The ligand transfer Cl* + CF3COOH → CF3COO* + HCl, which hands CF3COO to a top Hf atom (originally bonded to 4 O and 3 Cl) on chlorinated monoclinic HfO2(-111), with 9.2 Cl per nm² (1.31 nm² cell) was studied in r2SCAN+rVV10 (remark: includes the strain of a crowded layer), where its change in zero-point energy from the adsorbed state to the transition state equals -0.12 eV, its ZPE(TS) − ZPE(separated reactants) equals -0.10 eV and its zero-point correction to the adsorption energy before reaction equals 0.02 eV.

The reaction Si2H5* → SiH2* + SiH3* (decomposition of an adsorbed fragment; the group's SiH3 moves to a surface Ge atom that is three or more bonds from its site, and its Si atom bonds to a surface Ge atom that is two bonds from its site) at the two atoms of one dimer (Ge-Si2H5 and Ge-H) on Ge-terminated Si(001)-(2×1), clean apart from the reaction site, with Ge as the top atomic layer (surface cell area 2.36 nm²) was studied in transition-state theory on HSE06-D3(BJ)//r2SCAN+rVV10 (remark: r2SCAN+rVV10 missed its lab check on barriers; a lower path may exist; a state with two lone dangling bonds may have a lower, spin-polarized form; the reference surface relaxed to a lower form), where its log10(k/s⁻¹) at 400 °C equals -5.4, its log10(k/s⁻¹) at 600 °C equals -1.3 and its log10(k/s⁻¹) at 800 °C equals 1.3.

The etch step (*Ge)GeBr3 + HCl(g) → *GeH + GeBr3Cl(g) (HCl breaking the last Ge-Ge back bond; once the site has reacted with 2 Br2) on (100) germanium with a 2×1 dimer reconstruction and every dimer atom singly Br-terminated (1.28 nm² supercell) was studied in RPBE//r2SCAN+rVV10 (remark: r2SCAN+rVV10 missed its lab check on barriers; a barrierless path may exist; a higher saddle may lie on the way; includes the strain of a crowded layer; other bonds change too; the saddle covers only a later part of the step), where its reaction barrier relative to the initial structure of the pathway equals 1.59 eV and its ΔE_TS vs. isolated reactants equals -0.90 eV.

Hf on Al's site next to Si on Al's site in theta-Al2O3 (C2/m) (charge +1, spin 1/2, on the Al site with 4 O at a mean 1.77 Å and the Al site with 6 O at a mean 1.93 Å, about Cs symmetry, nucleus: Al with 6 O at 1.81 to 2.00 Å, 3.05 Å from the atom with the most spin, mean of 2 alike) was studied in r2SCAN on HSE06 geometries (remark: this charge is never the stable one), where its ²⁷Al quadrupolar coupling constant equals -4.88 MHz and its N↑ − N↓ in the atom's Voronoi cell equals 0.011 electrons.

Within r2SCAN+rVV10, the reaction N-H* + SiH2Me2 → N-SiHMe2* + H2 (first ligand exchange) on β-Si₃N₄(0001) functionalized with 6.0 NH₂ and 6.0 NH per square nanometer (1.50 nm² surface cell) (remark: this method missed its lab check on barriers) is found to have an activation energy E_a measured from the adsorbed state of 1.54 eV, a ΔE_TS (vs. separated reactants) of 1.19 eV, a reverse activation energy relative to the adsorbed products of 1.94 eV and an overall ΔE‡ including the desorption step (greatest rise from any state to any that follows it) of 1.54 eV.

Within DD-PBE0 on r2SCAN geometries, Ru interstitial in a-GeSe (ensemble mean over amorphous models, lowest-energy site in each) (remark: not checked against measurements; a learned potential made the glass; charge or spin leaves the guest in some cells; an electronic state is unsure) is found to have a (+3/+4) charge transition level above the VBM of 0.04 eV, a (+2/+3) charge transition level above the VBM of 0.05 eV and a (-1/0) charge transition level above the VBM of 0.89 eV.

Within r2SCAN, S on O's site next to Sn on Si's site in alpha-quartz SiO2 (P3221) (net spin 1 μB at charge +1 and 0 μB at charge 0) (remark: such values missed their lab check) is found to have an effective phonon energy ħΩ in charge state +1, along the +1/0 configuration coordinate of 16 meV, a lattice relaxation energy in charge state 0, starting from the relaxed structure of charge state +1 of 1.13 eV, a S_HR in charge state 0, from the geometry of charge state +1 of 41, an effective phonon energy ħΩ in charge state 0, along the +1/0 configuration coordinate of 21 meV and an emission bandwidth at 0 K for electron capture by a center of charge +1 of 0.56 eV.

Li on C's site in 4H-SiC (P63mc) (4H polytype, quasi-cubic (k) C site, charge +3, Li relaxed off the site, like an interstitial beside a vacancy) was studied in r2SCAN + T-matrix (remark: not checked against measurements; the defect's scattering is probably a little low; a charged defect's resonance can depend on the cell's size), where its lowest frequency of resonant phonon scattering, identified from phase shifts, sharp or broad equals 3.4 THz.

Cleavage along a (111) plane doped with Sb at Rh sites in Rh (Fm3̄m, No. 225) (Sb areal density 4.0 nm⁻², i.e. 1 per 4 in-plane primitive cells, uncharged cell, interlayer spacing 2.19 Å at the cut) was studied in PBEsol on rescaled r2SCAN geometries (remark: not checked against measurements), where its relaxed cleavage energy (sum over both faces) equals 3.88 J/m^2.

Dissolved W in RhSi (Pnma) (rich limits set by the pure elements or spontaneous vacancies, ignoring other compounds) was studied in RPBE on r2SCAN geometries (remark: the same calculation in r2SCAN missed its lab check; this route is in doubt), where its Q (V_Rh mechanism, equilibrium, Rh-rich, from the most stable site) equals 5.54 eV and its Q (V_Rh mechanism, equilibrium, Si-rich, from the most stable site) equals 3.43 eV.

Within rev-vdW-DF2, CH₂C(O)CHC(CH)O* → CHC(O)CHC(CH)O* + H* on Ir(100) (remark: not checked against measurements) is found to have a ΔE_rxn (species adsorbed separately) of -0.12 eV.

A C atom (bonded to 1 C at 1.65 Å and 3 Si at 1.89 to 2.00 Å; 2.1 Å from the defect's centre; 1.3 Å into the 4H-SiC from the interface at the Si face (0001) of 4H-SiC) at a regular C-C bond with added 2 F (charge -2; 0.2 Å into the amorphous SiO2 from the interface at the Si face (0001) of 4H-SiC) in a stack of SiO2 on the polar faces of 4H-SiC (model 4) was studied in HSE06 (remark: one small model of the interface; the passivant doesn't stay bonded at the defect), where its ground-state IAO charge of C equals -0.79 e.

MoOCl₃(a) → MoOCl₂(a) + Cl(a) on the Mo(110) surface with a preadsorbed boron density of 23.2 atoms/nm² (1.12 nm² surface supercell) was studied in harmonic transition-state theory on r2SCAN+rVV10//rev-vdW-DF2 (remark: the same calculation in rev-vdW-DF2 missed its lab check on clean surfaces' barriers; may be too fast, as any rise to the separated fragments isn't counted), where its lg(k_fwd/s⁻¹) at 200 °C equals 8.9, its lg(k_fwd/s⁻¹) at 300 °C equals 9.6, its lg(k_fwd/s⁻¹) at 400 °C equals 10.0 and its log10 of the reaction probability per gas-surface collision at 300 °C equals 0.0.

The C-B pair (Cᵢ–B_Si) in Si-I (total magnetic moment 0 μB for q = +1 and 1 μB for q = 0) was studied in DD-r2SCAN, where its (0/+1) charge transition level above the VBM equals 0.02 eV and its (0/+1) charge transition level below the CBM equals 1.13 eV.

B substituting for Si at the Σ5 (210)[001] symmetric tilt grain boundary in fluorite NiSi₂ (Si substitutional site, 0.2 Å off the boundary plane, 1 solute/1.30 nm²) was studied in r2SCAN (remark: not checked against measurements), where its bulk-to-segregation-site energy difference for the solute, substitutional in bulk NiSi₂ as reference (negative = exothermic segregation) equals -0.40 eV.

A Ga atom (bonded to 5 O; 2.85 Å from the defect) at interstitial H (charge -1; as H on metal; nearest metals Ga at 1.7 Å, In at 2.2 Å, In at 2.8 Å, Ga at 2.9 Å and Ga at 3.1 Å) in amorphous In-Ga oxide (In:Ga = 2:1) was studied in r2SCAN (remark: not checked against measurements; a learned potential made the glass; the structure isn't a minimum in HSE06; usually not the lowest form at this charge; without the cell's charged background, about 0.2 eV higher per unit of positive charge; with the core hole its sign may differ), where its initial-state contribution to the Ga 1s binding energy shift from the average over Ga atoms in the defect-free film equals 0.28 eV and its initial-state gallium 1s core-electron binding energy minus that of the same atom without the defect equals 0.11 eV.

Within HSE06, the In_P point defect near the Al₂O₃/In-terminated InP(001) heterointerface (1.1 Å into the InP from interface 2, the lower cation-terminated (001) face of InP against Al2O3, at a site bonded to 4 In) (remark: one site in one model; a metastable level; includes a wider rearrangement of the stack; this method missed its lab check) is found to have a (+1/0) charge transition level above the VBM of InP of 0.80 eV, an E_c − E(+1/0), InP of 0.52 eV, a thermodynamic transition level ε(+1/0) relative to the valence band maximum of amorphous Al₂O₃ of 2.10 eV and an E_C − E_t (+1/0, a-Al₂O₃) of 3.33 eV.

The Zn-Ta pair (Zn_Sn–Ta_Sn) in cassiterite (O₂Sn) (minimum-energy configuration at every charge state) was studied in HSE06 (remark: not checked against measurements), where its relaxation volume of the defect with charge -1, electron chemical potential at the VBM equals -0.1 Å^3, its V_rel (q = -1, E_F = CBM) equals -9.0 Å^3, its gradient of formation energy against tensile biaxial strain, (001) plane, charge -1, p-type limit (E_F at VBM) equals -21 meV/% and its ∂E_form/∂ε for [100] uniaxial loading with free lateral relaxation, tensile strain positive, charge -1, Fermi energy at the VBM equals -4 meV/%.

Within r2SCAN+rVV10, the reaction AsH3(g) → AsH2* + H* (dissociative adsorption; AsH2 goes to the Ga atom and H to the As atom) at two top atoms that face each other across a trough (bare Ga and bare As) on clean GaAs (110) facet (surface cell area 1.35 nm²) is found to have a d(As–Ga) at the TS (bond formed) of 2.48 Å, a d(H–As) at the TS (bond formed) of 1.72 Å, a d(As–H) at the TS (bond cleaved) of 1.94 Å and a lower bound on ν_imag at the transition state of 505 cm^-1.

A surface Mg atom (bonded to 5 O, and to F of the adsorbate; 0.1 Å above the adsorbate-free surface's top heavy atom) beside reacted NF3 (split into FN (on Mg and O) and 2 × F (on Mg)) on bare MgO(100) (coverage 0.71 per nm²) was studied in r2SCAN+rVV10 (remark: other products may be lower), where its minimum Mg–O bond length equals 1.96 Å, its longest Mg–O bond equals 2.46 Å and its Mg–F(ads) bond length equals 2.06 Å.

Within r2SCAN+rVV10 with HSE06 band edges, interstitial Mo in Ge4SeS3 (P-1) (an ordered alloy, in the growth that favours it most, with chemical potentials relative to the elements of -1.78 eV for Mo) (remark: a lower state may be missing; not checked against measurements) is found to have a formation energy in the -3 charge state with the Fermi level at the valence band maximum of 8.13 eV, a formation energy in the -4 charge state with the Fermi level at the valence band maximum of 9.29 eV and a formation energy for E_F in the middle of the band gap of 4.16 eV.

An unsupported nanowire of diameter 0.46 nm with its axis along [100], made of NW₂ (I4₁/amd, No. 141) (6-atom W₄N₂ repeat unit) was studied in PBEsol on rescaled r2SCAN geometries (remark: not checked against measurements; run without spin, though it may be magnetic), where its energy ΔE above the bulk crystalline phase (T = 0 K) equals 1.845 eV per atom and its excess energy per unit nominal surface area at 0 K equals 2.86 J/m^2.

MoF₂* + H* → MoF* + HF* over the Mo/Si-terminated (110) face of tetragonal MoSi₂ was studied in rev-vdW-DF2 (remark: the saddle is only one stage's, and another may be higher; DFT didn't follow the whole path), where its transition-state Mo–F bond length for the bond being broken equals 3.05 Å, its F···H distance in the TS geometry (bond making) equals 0.95 Å, its TS imaginary mode frequency with a frozen slab (absolute value) equals 37 cm^-1, its net Bader charge of the adsorbate at the transition state equals -0.08 e and its zero-point energy contribution to the forward activation barrier equals 0.08 eV.

Within HSE06 on r2SCAN geometries, In2O3 (Ia-3) with Te on 3.12% of the In sites (9.5×10²⁰ cm⁻³) (periodic array of neutral dopants, site beside 6 O, at the undoped r2SCAN lattice, site symmetry 3, no spin-orbit coupling) (remark: not checked against measurements; another form is close in energy, and other methods may prefer it; one dopant per cell can't show mixed charge states) is found to have a number of conduction-band electrons per donor of 1.

A C atom (bonded to F, and to 3 Ru of the surface) of intact adsorbed CF on Ru(0001), with a quarter layer of O in hcp hollows (2×2) (coverage 0.99 per nm²) was studied in PBEsol ΔSCF on r2SCAN+rVV10 geometries (remark: its lab check passed, but had no case like this; at best metastable, as a reacted form is lower), where its C 1s core-level binding energy (CLBE, Fermi-level reference, aligned to one measured peak) equals 285.17 eV.

An O atom (bonded to 1 In and 2 Ga at 1.85 to 2.08 Å) in amorphous In-Ga-Zn-O (In:Ga:Zn = 1:4:1) (defect-free quenched configuration #3) was studied in LAK on r2SCAN geometries (remark: such values missed their lab check; a learned potential made the glass), where its ¹⁷O quadrupolar coupling constant C_Q equals 3.82 MHz.

Within r2SCAN, a Ga atom (bonded to 5 O; 3.65 Å from the defect) at an O vacancy holding two H (charge 0; as two H on metals; the missing O was bonded to 3 Ga; nearest metals Ga at 1.8 Å, Ga at 1.9 Å, Ga at 2.0 Å, Ga at 2.8 Å and Ga at 3.2 Å) in amorphous Ga2O3 (remark: such values missed their lab check; a learned potential made the glass; the sign means little, as η is near 1) is found to have a C_Q(⁷¹Ga) of 18.1 MHz and an EFG asymmetry parameter η of 0.96.

Nb substituting for Bi in BiSbTe₃ (P2/m, No. 10) (chemically ordered alloy) was studied in DD-RSH-CAM (remark: an unsure finite-size correction; spin-orbit coupling matters here, and is left out; less sure for a partly filled d or f shell; a charge may not be stable; this method missed its lab check), where its (+1/+2) charge transition level above the VBM equals 0.02 eV, its (+1/+2) charge transition level below the CBM equals 0.45 eV, its (0/+1) charge transition level above the VBM equals 0.17 eV, its (0/+1) charge transition level below the CBM equals 0.31 eV, its (-1/0) charge transition level above the VBM equals 0.39 eV and its (-1/0) charge transition level below the CBM equals 0.08 eV.

Within HSE06, the Sn-Be pair (Sn_C–Be_C) in cubic diamond (C) (charge -1, spin 1/2, about C3v symmetry, nucleus: Sn with 6 C at 1.93 to 2.46 Å and 1 Be at 1.96 Å, part of the defect, 1.96 Å from the atom with the most spin) is found to have a N↑ − N↓ in the atom's Voronoi cell of 0.210 electrons, a N_s↑ − N_s↓ in the atom's PAW sphere of 0.130 electrons, a p-orbital spin population in the atom's PAW sphere of 0.203 electrons and a f-orbital spin population in the atom's PAW sphere of 0.002 electrons.

Within r2SCAN, selenium segregated at the Cu(111)∥Ru(0001) coincidence interface (one solute atom per 0.72 nm², with Ru strained -2.7% and -2.7% to fit a 13:12 surface-cell match at 16.1° rotation) (remark: this method missed its lab check; an idealized interface, with no sites tried inside the Ru; the conductor would break within itself first) is found to have a Rice-Wang strengthening energy per solute atom (positive = strengthening, negative = embrittling), solute remaining on the Cu surface of -1.92 eV and a Δ(2γ_int), solute on the Cu fracture surface of -0.43 J/m^2.

Within r2SCAN+rVV10, the reaction O-H* + Si2Cl6 → O-Si(SiCl3)Cl2* + HCl (first ligand exchange; SiCl3 = trichlorosilyl) on hydroxylated m-ZrO₂(1̄11) (4.5 bridging OH nm⁻²) (1.33 nm² surface cell) is found to have a final length of the Si-O bond formed in the reaction of 1.63 Å.

cubic SrTiO3 (Pm-3m) with Zr on 12.5% of the Ti sites (2.1×10²¹ cm⁻³) (periodic array of neutral dopants, at the undoped r2SCAN lattice, no spin-orbit coupling) was studied in TASK on r2SCAN geometries (remark: not checked against measurements; forms that distort the whole host were lower), where its number of free carriers per dopant atom in the host bands equals 0.00.